First-principles data

crystal, space group, method, remark, electron effective mass [m_0]
La2NbAsO8, I-4m2, r²SCAN+rVV10, -, 1.21
ZrTeS4, P2/m, r²SCAN+rVV10, doubtful, 0.50